DFT results

Calculations on ScZr₃Pd₁₂ in P4/mmm, #123 with BEEF-vdW yield a DOS within ~0.4 eV of EF of 0.104 states/eV per atom.
Calculations on the neutral C self-interstitial in ε-iron carbide (cell size N_atoms = 24) with N12 yield a DOS within ~0.4 eV of EF of 0.891 states/eV per atom, a spin polarization near the Fermi level of -39.78 %, a total magnetization of the cell of 32.16 μ_B and a largest on-site spin moment of 1.942 μ_B.
With DFT-r2SCAN, we obtain for neutral Si on the Ge site (6-fold site) in ZrNi₃Ge₂Si₂ in Pm, #6 (cell size N_atoms = 32) a DOS within ~0.4 eV of EF of 0.399 states/eV per atom.
With SG4, we obtain for Y₃Zn in Cmmm, #65 a DOS within ~0.4 eV of EF of 1.244 states/eV per atom.
Calculations on SrZn in Pnma with DFT-r2SCAN yield a DOS within ~0.4 eV of EF of 0.817 states/eV per atom.
With SCAN, we obtain for a neutral vacancy on the Fe sublattice in ordered LaFeGe₀.₅Si₀.₅ in P4mm, #99 (cell size N_atoms = 24) a DOS within ~0.4 eV of EF of 0.811 states/eV per atom.
With rev-vdW-DF2, we obtain for Li on the Mg site in antiperovskite MgCo₃C in Pm3̄m, #221 (1 in every 8 substituted) a DOS within ~0.4 eV of EF of 0.947 states/eV per atom, a spin polarization near the Fermi level of -28.69 % and a largest on-site spin moment of 0.434 μ_B.
With DFT-r2SCAN, we obtain for W₃ReSSe₇ in Pm, #6 a DOS within ~0.4 eV of EF of 0.206 states/eV per atom, a spin polarization near the Fermi level of 12.71 % and a largest on-site spin moment of 0.383 μ_B.
Calculations on Ba3Hf2ZrP6 in C2/m with DFT-HSE06 yield a DOS within ~0.4 eV of EF of 0.101 states/eV per atom, a frequency of the highest optical mode at Γ in the computed cell of 319.9 cm-1 and a mixing energy relative to BaZrP₂ and BaHfP₂ in the R3̄m structure of 0.385 meV/atom.
Calculations on a substitutional In impurity in face-centered cubic silver (1 in every 27 substituted) with DFT-r2SCAN (remark: doubtful) yield a DOS within ~0.4 eV of EF of 0.304 states/eV per atom.
Calculations on Se substituting for P (site 1 of 4) in Al5P4Sb in R3m (1 in 12) with DFT-PBEsol yield a DOS within ~0.4 eV of EF of 0.142 states/eV per atom.
With DFT-PBEsol, we obtain for Zr on the Sc site (8-fold site) in Sc₃PtNi₂ in P4/mmm, #123 (1 in every 12 substituted) a DOS within ~0.4 eV of EF of 0.699 states/eV per atom.
With DFT-r2SCAN, we obtain for a neutral vacancy on the C sublattice (site 2 of 5) in Nb₂Si₃C₅ in P3m1, #156 (cell size N_atoms = 40) a DOS within ~0.4 eV of EF of 0.343 states/eV per atom.
With HISS, we obtain for Yb2Ni4SnPb in P4/mmm (remark: doubtful) a DOS within ~0.4 eV of EF of 0.488 states/eV per atom.
With DFT-PBEsol, we obtain for neutral Au on the Ni site (next to 2 Au and 10 Ni) in Ni₈Au in I4/mmm, #139 (cell size N_atoms = 27) a DOS within ~0.4 eV of EF of 1.493 states/eV per atom, a spin polarization near the Fermi level of -61.19 %, a total magnetization of the cell of 12.82 μ_B and a largest on-site spin moment of 0.618 μ_B.
With DFT-r2SCAN, we obtain for Y₅ScP₂As₃Sb in Cm, #8 a DOS within ~0.4 eV of EF of 0.100 states/eV per atom, an isotropic shear modulus μ (Hill approximation) of 54.29 GPa, a Young's modulus (Voigt–Reuss–Hill average) of 132.9 GPa, a mixing energy relative to Sc₆P₂As₃Sb and Y₆P₂As₃Sb in the C2/m structure of 24.66 meV/atom, a Poisson's ratio νH in the Hill approximation of 0.224 and an aggregate compressional wave velocity VP of 5.465 km/s.
Calculations on MgYAl₄ in P3̄m1, #164 with HSEsol yield a DOS within ~0.4 eV of EF of 0.388 states/eV per atom.
Calculations on CaZn2Sn2 in Fmmm with DFT-PBEsol (remark: doubtful: it relaxed to a cell whose proportions differ from the given one's by over 8%) yield a DOS within ~0.4 eV of EF of 0.234 states/eV per atom.
With DFT-PBEsol, we obtain for Ti on the Y site in YIrGa in Pnma, #62 (1 in every 8 substituted) a DOS within ~0.4 eV of EF of 0.561 states/eV per atom.
With DFT-PBEsol, we obtain for ZrVCuAgGa₄ in Pmm2, #25 a DOS within ~0.4 eV of EF of 0.622 states/eV per atom and a mixing energy relative to ZrVCu₂Ga₄ and ZrVAg₂Ga₄ in the P4mm structure of 16.95 meV/atom.
With WC, we obtain for a neutral Cu-on-Hf antisite in Hf3RhCoCuAl3 in P-6 (27-atom cell) a DOS within ~0.4 eV of EF of 0.498 states/eV per atom.
Calculations on neutral Pd on the Si site (6-fold site) in Pd₂AuSi₄ in R3̄m, #166 (cell size N_atoms = 28) with HSEsol yield a DOS within ~0.4 eV of EF of 0.287 states/eV per atom.
Calculations on Au on the Cu site in CoAg₂Cu in Cm, #8 (1 in every 9 substituted) with DFT-PBEsol yield a DOS within ~0.4 eV of EF of 0.702 states/eV per atom, a spin polarization near the Fermi level of -58.41 %, a total magnetization of the cell of 15.03 μ_B and a largest on-site spin moment of 1.758 μ_B.
With r2SCAN+SOC, we obtain for Sn substituting for Si (5-fold site) in Ba2Al4Si3Ge in C222 (1 in 9) a DOS within ~0.4 eV of EF of 0.305 states/eV per atom.
Calculations on the neutral O interstitial in Pt₅Ag₇ in Pm, #6 (cell size N_atoms = 36) with HSE12s yield a DOS within ~0.4 eV of EF of 0.323 states/eV per atom.
Calculations on Y₄Pd₁₂PS₁₅ in R32, #155 with DFT-r2SCAN yield a DOS within ~0.4 eV of EF of 0.259 states/eV per atom.
With DFT-PBEsol, we obtain for a neutral vacancy on the Ir sublattice (site 3 of 4) in Sc₂ZrIr₉ in P4/mmm, #123 (cell size N_atoms = 24) a DOS within ~0.4 eV of EF of 0.878 states/eV per atom.
With DFT-PBEsol, we obtain for Hf on the Zr site (6-fold site) in Zr₃W₃Al₂C₄ in P3̄m1, #164 (1 in every 12 substituted) a DOS within ~0.4 eV of EF of 0.371 states/eV per atom.
With DFT-PBEsol, we obtain for a neutral vacancy on the Nb sublattice in Hf₄NbC₂N₃ in I4mm, #107 (cell size N_atoms = 50) a DOS within ~0.4 eV of EF of 0.251 states/eV per atom.
Calculations on Zr on the Ta site (next to 5 Al, 7 Cu, 3 Ta and 1 W) in Ta₃WCu₄Al₄ in Cm, #8 (Zr doping level: 16.7%) with r2SCAN-L (remark: doubtful: the average over energy may be far from the value at the Fermi level itself, and can even change the other way) yield a DOS within ~0.4 eV of EF of 0.515 states/eV per atom.
With r2SCAN+SOC, we obtain for neutral Sc on the Y site in YScAgIn in F4̄3m, #216 (cell size N_atoms = 32) a DOS within ~0.4 eV of EF of 0.734 states/eV per atom.
Calculations on yttrium hexaboride in Pm3̄m, #221 with r2SCAN+SOC yield a DOS within ~0.4 eV of EF of 0.116 states/eV per atom.